{"formula": "monoclinic HfO2", "sg": "P21/c", "case": "phosphorus atom occupying an oxygen lattice site (P(O)), charge 0, spin 1/2, on the O site with 3 Hf at a mean 2.08 Å, about C1 symmetry, nucleus: O with 3 Hf at 2.06 to 2.15 Å, 3.12 Å from the atom with the most spin", "xc": "HSE06", "remark": "this charge is never the stable one", "isotropic ¹⁷O hyperfine constant A_iso [MHz]": -8.71, "¹⁷O dipolar hyperfine coupling T (A∥ = a_iso + 2T) [MHz]": -3.14, "oxygen-17 quadrupole coupling constant (QCC) [MHz]": -0.81, "asymmetry of the EFG tensor": 0.60, "Voronoi spin population of the atom [electrons]": 0.028, "atomic s spin population ρ_s (PAW sphere) [electrons]": 0.001}
{"formula": "alpha-quartz SiO2", "sg": "P3221", "case": "B on Si's site next to P on Si's site, charge +1, spin 1/2, about C1 symmetry, nucleus: O with 2 Si at 1.59 to 1.62 Å, 2.64 Å from the atom with the most spin", "xc": "PBEsol on HSE06 geometries", "isotropic ¹⁷O hyperfine constant A_iso [MHz]": -1.78, "¹⁷O dipolar hyperfine coupling T (A∥ = a_iso + 2T) [MHz]": -8.36, "oxygen-17 quadrupole coupling constant (QCC) [MHz]": -5.19, "Voronoi spin population of the atom [electrons]": 0.050}